Simulation summary

Crystal, System, Method, Remark, Result
(0001) surface of β-Si3N4 with NH2 and NH coverages of 6.0 and 6.0 nm⁻², "N atom (in C12H29N3Ta; bonded to C and Ta) of the adsorbed product of the step N-H* + Ta(NtBu)(NEt2)3 → N-Ta(NtBu)(NEt2)2* + HNEt2, adsorption density 0.67 nm⁻²", r²SCAN on r²SCAN+rVV10 geometries, the product may have lower forms, "Bader charge of N (ground state) -1.30 e; Bader charge of N (with the core hole, counting its charge) -1.16 e; adsorbate's gain of Bader electrons with the core hole (which overstates the charge transfer) 0.19"
uncovered (111) face of platinum, "N atom (bonded to 3 H, and to Pt of the surface) of intact adsorbed NH3, adsorption density 0.94 nm⁻²", r²SCAN on r²SCAN+rVV10 geometries, -, "Bader charge of N (ground state) -1.14 e; Bader charge of N (with the core hole, counting its charge) -1.29 e; adsorbate's gain of Bader electrons with the core hole (which overstates the charge transfer) 0.48"
"aminated monoclinic HfO2(001), with 3.8 bridging NH2 and 3.8 bridging OH per nm²", "surface N atom (bonded to 2 H and Hf, and to Sn of the adsorbate; 0.5 Å above the adsorbate-free surface's top heavy atom) beside reacted Sn(NMe2)4 (turned into C8H25N4Sn (with H from the slab, on Hf and N)), coverage 0.95 per nm²", r²SCAN on r²SCAN+rVV10 geometries, "the surface is metastable, as it has a lower form; other products may be lower", "Bader charge of N (ground state) -1.38 e; Bader charge of N (with the core hole, counting its charge) -1.30 e"
Ge(100)-(2×1):H with H–Ge–Ge–H dimers, "N atom (in C6H18N3Zr; bonded to 2 C and Zr; one of 3 alike) of the adsorbed product of the step Ge-H* + Zr(NMe2)4 → Ge-Zr(NMe2)3* + HNMe2, adsorption density 0.78 nm⁻²", r²SCAN on r²SCAN+rVV10 geometries, the product may have lower forms, "Bader charge of N (ground state) -1.28 e; Bader charge of N (with the core hole, counting its charge) -1.21 e; adsorbate's gain of Bader electrons with the core hole (which overstates the charge transfer) 0.22; range of the initial-state N 1s shifts over the like atoms (highest less lowest) 0.07 eV"